Calculated properties

At the HSE12s level, the (1 0 0) surface of LaAg2Zn2 [I4/mmm] (6.4 Å film) (remark: doubtful: it includes the strain energy of another functional's geometry) shows a surface energy of 0.89 J/m².

According to r2SCAN+SOC, a neutral V_Mo center in Mo3Cr [Pm-3n] (32-atom cell, Mo-rich) has a defect formation energy of 3.55 eV.

According to PET-OMAD-S (machine-learned potential), TaNb4Ge3 [I4/mcm] has a shear modulus (Hill average) of 89.57 GPa, a Young's modulus (Hill average) of 229.8 GPa, an elastic constant C11 of 337.3 GPa, an elastic constant C12 of 122.1 GPa, an elastic constant C13 of 96.27 GPa and an elastic constant C33 of 292.1 GPa.

According to PBEsol, the (100) surface of HfZrN2O [I4mm] (4.0 Å film) has a surface energy of 1.08 J/m².

At the LDA level, Fe6In2B [P-62m] shows an energy of formation of 0.06 eV per atom.

According to PBEsol+DMFT, V2MnPd6 [C2/m] has a largest lasting moment of a d shell in the paramagnet of 3.888 μB and a largest instantaneous moment of a d shell of 3.985 μB.

At the LDA level, the (110) surface of TiPd2Zn3 [P4mm] (4.5 Å film) shows a density of states within about 0.2 eV of the Fermi level of 0.868 states/eV per atom and a largest spin moment on one atom of 0.247 μB.

According to HSE06, the (1 0 0) surface of HfZrTa2Si2 [I4mm] (7.6 Å film) (remark: doubtful: it includes the strain energy of another functional's geometry) has a surface energy of 2.68 J/m².